Formula; Space group; Functional; Calculated least direct gap by G0W0 with spin-orbit coupling [eV]; Calculated excess of the least direct gap over the band gap by G0W0 with spin-orbit coupling [eV]
Ag2CdSiTe3Se; Cm, #8; G0W0@r2SCAN (with r2SCAN's spin-orbit coupling added); 1.14; 0.00
K2BaHgTe2; P-3m1, #164; G0W0@r2SCAN (with r2SCAN's spin-orbit coupling added); 2.18; 0.00
PdSiSe; Pca21, #29; G0W0@r2SCAN (with r2SCAN's spin-orbit coupling added); 1.10; 0.47
Ca7Cd4Sb4Te5; R-3m, #166; G0W0@r2SCAN (with r2SCAN's spin-orbit coupling added); 1.36; 0.00
SrCa2GeI2; F222, #22; G0W0@r2SCAN (with r2SCAN's spin-orbit coupling added); 1.43; 0.00
KSr3Pb3Cl13; R3; G0W0@r2SCAN (with r2SCAN's spin-orbit coupling added); 5.65; 0.01
Y2O2Te; I4/mmm; G0W0@r2SCAN (with r2SCAN's spin-orbit coupling added); 3.39; 1.14
Li4MgCdAs2Te; P3m1, #156; G0W0@r2SCAN (with r2SCAN's spin-orbit coupling added); 1.97; 0.00
CaY2Th2Se8; R-3m, #166; G0W0@r2SCAN (with r2SCAN's spin-orbit coupling added); 3.19; 0.09
Ag2Hg2SiSe3S2; P21, #4; G0W0@r2SCAN (with r2SCAN's spin-orbit coupling added); 1.36; 0.00
LiCd2AlS4; P21; G0W0@r2SCAN (with r2SCAN's spin-orbit coupling added); 3.49; 0.00
NbTeSeI2; P-1; G0W0@r2SCAN (with r2SCAN's spin-orbit coupling added); 1.78; 0.11
LiAlO2; Pmmn, #59; G0W0@r2SCAN; 9.89; 0.17
MgAl2O4 spinel; -; G0W0@r2SCAN; 8.74; 0.00
Nb2TeSe3I4; Cm, #8; G0W0@r2SCAN (with r2SCAN's spin-orbit coupling added); 1.91; 0.15
Ba5Sb2O2; P4/mmm, #123; G0W0@r2SCAN (with r2SCAN's spin-orbit coupling added); 1.09; 0.00
PbBe2Si2O7; Pmn21, #31; G0W0@r2SCAN (with r2SCAN's spin-orbit coupling added); 6.48; 0.36
LuBi(BO3)2; R-3; G0W0@r2SCAN (with r2SCAN's spin-orbit coupling added); 5.14; 0.16
MgSe; P63/mmc, #194; G0W0@r2SCAN (with r2SCAN's spin-orbit coupling added); 3.79; 0.00
BeAl2SbAsTe; P3m1, #156; G0W0@r2SCAN (with r2SCAN's spin-orbit coupling added); 1.33; 0.00
Li2MgZnAs2; I-42d, #122; G0W0@r2SCAN (with r2SCAN's spin-orbit coupling added); 2.07; 0.00
Ga3Al2O6(AsO4); R-3; G0W0@r2SCAN (with r2SCAN's spin-orbit coupling added); 5.14; 0.33
Ta2O5; C2; G0W0@r2SCAN (with r2SCAN's spin-orbit coupling added); 4.37; 0.47
ScSiS3; C2/m; G0W0@r2SCAN; 2.66; 0.09
LiBiSe2; R-3m, #166; G0W0@r2SCAN (with r2SCAN's spin-orbit coupling added); 0.99; 0.00
Ba2In2Ta2O9; P-3m1; G0W0@r2SCAN (with r2SCAN's spin-orbit coupling added); 3.63; 0.23
ordered Hf0.25Zr0.75O2; I-42m, #121; G0W0@r2SCAN (with r2SCAN's spin-orbit coupling added); 6.27; 0.05
BiScO3; C2/c; G0W0@r2SCAN (with r2SCAN's spin-orbit coupling added); 4.12; 0.16
Si2OTeF4; Cmcm, #63; G0W0@r2SCAN (with r2SCAN's spin-orbit coupling added); 6.34; 0.00
HfZr3Sn4O12; P1; G0W0@r2SCAN (with r2SCAN's spin-orbit coupling added); 3.40; 0.08
K2Cd3Te4; Pm, #6; G0W0@r2SCAN (with r2SCAN's spin-orbit coupling added); 2.52; 0.00
CdSeS; P213, #198; G0W0@r2SCAN (with r2SCAN's spin-orbit coupling added); 2.20; 0.23